Calculated properties

a-InGaZnO4 at a low density of 5.24 g/cm³, 12 O atoms (those within 4 Å of the defect) at interstitial H (charge -1; as H on metal; nearest metals Zn at 1.8 Å, In at 1.9 Å, Zn at 2.7 Å, Ga at 2.7 Å and In at 2.8 Å) | r2SCAN (remark: not checked against measurements; a learned potential made the glass; usually not the lowest form at this charge; includes a lasting rearrangement of the glass; without the cell's charged background, about 0.2 eV higher per unit of positive charge) | mean initial-state O 1s binding-energy shift (relative to the same atoms without the defect): -0.10 eV